CsCuIn₂S₄ (space group No. 115) | r2SCAN+rVV10 | mass density: 4.62 g/cm^3 | decomposition energy ΔEd (compound minus competing phases): 25 meV atom⁻¹ | energy of cohesion: 3.71 eV/atom
BPd₆Y₂ (space group No. 123) | r2SCAN | mass density: 9.36 g/cm^3 | decomposition energy ΔEd (compound minus competing phases): 48 meV atom⁻¹ | energy of cohesion: 5.14 eV/atom | DOS(EF): 0.39 per eV per atom
Ni2H3 (space group P-3m1) | r2SCAN | mass density: 6.94 g/cm^3 | decomposition energy ΔEd (compound minus competing phases): 44 meV atom⁻¹ | energy of cohesion: 3.23 eV/atom | DOS(EF): 0.23 per eV per atom
H₄MgSc (space group No. 166) | r2SCAN | mass density: 2.28 g/cm^3 | decomposition energy ΔEd (compound minus competing phases): 50 meV atom⁻¹ | DOS(EF): 0.22 per eV per atom